DFT results

Cr₅B₆ (Cmmm, No. 65), manganese dopant on a chromium site (site 2 of 3), 1 in 20 by PBEsol+DMFT => highest long-lived on-site d-electron moment in the paramagnetic (PM) phase 0.918 Bohr magnetons, max. d-shell μ_inst 2.093 Bohr magnetons
Ag₃Pd₄ (I4/mmm, No. 139), (001) face, 14.0 Å film by PBEsol+DMFT => highest long-lived on-site d-electron moment in the paramagnetic (PM) phase 0.053 Bohr magnetons, max. d-shell μ_inst 0.632 Bohr magnetons, mass enhancement factor 1.097
Ta3NbCo8 (P-4m2) by PBEsol+DMFT => highest long-lived on-site d-electron moment in the paramagnetic (PM) phase 0.279 Bohr magnetons, max. d-shell μ_inst 1.755 Bohr magnetons
V₂AuCuAg₄Te₈ (I4̄m2, No. 119) by PBEsol+DMFT => highest long-lived on-site d-electron moment in the paramagnetic (PM) phase 0.130 Bohr magnetons, max. d-shell μ_inst 1.874 Bohr magnetons
chalcopyrite copper gallium selenide, titanium dopant on a copper site, 1 in 8 by PBEsol+DMFT => highest long-lived on-site d-electron moment in the paramagnetic (PM) phase 1.888 Bohr magnetons, max. d-shell μ_inst 2.135 Bohr magnetons
TaRhCuGa (F-43m), (110) surface, 4.3 Å film by PBEsol+DMFT => highest long-lived on-site d-electron moment in the paramagnetic (PM) phase 0.073 Bohr magnetons, max. d-shell μ_inst 1.239 Bohr magnetons, mass enhancement factor 1.033
Pd₉Ca₃B₂Ge (P3̄m1, No. 164) by PBEsol+DMFT => highest long-lived on-site d-electron moment in the paramagnetic (PM) phase 0.006 Bohr magnetons, max. d-shell μ_inst 0.662 Bohr magnetons
Fe₃Ge (Fm3̄m, No. 225), (110) face, 4.0 Å film by PBEsol+DMFT => highest long-lived on-site d-electron moment in the paramagnetic (PM) phase 2.603 Bohr magnetons, max. d-shell μ_inst 2.793 Bohr magnetons
gamma2-Al₈Mn₅ (R3m, No. 160) by PBEsol+DMFT => highest long-lived on-site d-electron moment in the paramagnetic (PM) phase 2.326 Bohr magnetons, max. d-shell μ_inst 2.857 Bohr magnetons
Zr₆HfMg (P4/mmm, No. 123), manganese dopant on a zirconium site (next to 4 Hf and 8 Zr), 1 in 24 by PBEsol+DMFT => highest long-lived on-site d-electron moment in the paramagnetic (PM) phase 3.636 Bohr magnetons, max. d-shell μ_inst 3.784 Bohr magnetons
CrScMgS₄ (Imma, No. 74) by PBEsol+DMFT => highest long-lived on-site d-electron moment in the paramagnetic (PM) phase 3.140 Bohr magnetons, max. d-shell μ_inst 3.340 Bohr magnetons
CoW (R3̄m, No. 166), (112̄0) face, 5.4 Å film by PBEsol+DMFT => highest long-lived on-site d-electron moment in the paramagnetic (PM) phase 0.517 Bohr magnetons, max. d-shell μ_inst 1.546 Bohr magnetons, mass enhancement factor 1.697
BiTiSe₂ (P6̄m2, No. 187), (112̄0) face, 5.2 Å film by PBEsol+DMFT => highest long-lived on-site d-electron moment in the paramagnetic (PM) phase 0.164 Bohr magnetons, max. d-shell μ_inst 1.527 Bohr magnetons, mass enhancement factor 1.200
MnAu5Cu (P4/mmm) by PBEsol+DMFT => highest long-lived on-site d-electron moment in the paramagnetic (PM) phase 4.013 Bohr magnetons, max. d-shell μ_inst 4.080 Bohr magnetons
CoB₂SnO₆ (R3̄, No. 148), antimony dopant on a tin site, 1 in 4 by PBEsol+DMFT => highest long-lived on-site d-electron moment in the paramagnetic (PM) phase 2.877 Bohr magnetons, max. d-shell μ_inst 2.899 Bohr magnetons
AlCoFe₄ (P4/mmm, No. 123), (110) face, 7.9 Å film by PBEsol+DMFT => highest long-lived on-site d-electron moment in the paramagnetic (PM) phase 2.459 Bohr magnetons, max. d-shell μ_inst 2.721 Bohr magnetons